| Compound | Space group | Case | Theory | Remark | Result |
|---|---|---|---|---|---|
| FeB4 | Pnnm | (001) surface, thickness t = 9.0 Å | DFT (r2SCAN) | - | work function 5.31 eV |
| CoAuCu4Sn6 | P-3m1 | - | hybrid DFT (HSE06) | - | calculated band gap 0.00 eV |
| Sc6NiZn5 | Cmmm | (010) surface, thickness t = 6.9 Å | hybrid DFT (HSE06) | - | work function 4.03 eV |
| MgZn4Se4Te | Cm | neutral selenium-site vacancy (site 4 of 4), 30-site supercell, all Δμ = 0 relative to the elemental phases | DFT-PBEsol | - | formation energy 3.55 eV |
| Ru2Ni6Si3Ge | Pm | - | DFT (r2SCAN) | - | formation energy -0.48 eV/atom |
| Pt7Cu2 | P-31m | neutral copper-site vacancy, calculated in a cell of 27 atoms | DFT-PBEsol | - | density of states within about 0.4 eV of the Fermi level 1.142 states/eV per atom |
| Ta2NbAsP2 | Amm2 | (010) surface, thickness t = 5.0 Å | hybrid DFT (HSE06) | doubtful: it includes the strain energy of another functional's geometry | surface energy 2.55 J/m2 |
| HfZrNi4 | F-43m | neutral hafnium-on-nickel antisite, calculated in a cell of 24 atoms | optB86b-vdW | - | density of states within about 0.4 eV of the Fermi level 0.921 states/eV per atom |